Simulation summary

Crystal	Space group	Functional	c$_{44}$ [GPa]	Poisson's ratio (Hill)	Longitudinal sound velocity v$_l$ (polycrystalline) [km/s]	Aggregate shear-wave velocity V$_S$ [km/s]	θ$_D$^el [K]
Mn$_2$Bi$_3$	R$\bar{3}$c	MACE-MPA-0 (machine-learned potential)	31.22	0.313	2.863	1.495	169.9